DFT results

[transition-state theory on rev-vdW-DF2//r2SCAN+rVV10 (no better than guessing on published processes)] bare Ru(0001) versus amorphous Si3N4 with 4.3 F and 4.3 NH per nm², initial uptake of tricarbonyl(trimethylenemethane)ruthenium after the inhibitor aniline (100 Pa; a full layer wherever it stays), at 10 Pa precursor (remark: this method missed its lab check on sticking probabilities; first steps on ideal surfaces, not a film's selectivity; one patch of a glass that a learned potential made; the slab has a lower form; this approach missed its lab check on selectivity; uptake on Ru(0001) may be too high; uptake on fluorinated Si3N4 may be too low): log10 of the uptake rate on Ru(0001) over that on fluorinated Si3N4 (150 °C) = 15.9